binary-encounter-Bethe (BEB) theory on G0W0 levels//ωB97X-D3(BJ) predicts that gaseous SeF6 (name: selenium hexafluoride) (remark: not checked against measurements) has an electron-impact total ionization cross section (TICS) at 500 eV of 5.99 Å² and an electron-impact total ionization cross section (TICS) at 1000 eV of 3.85 Å².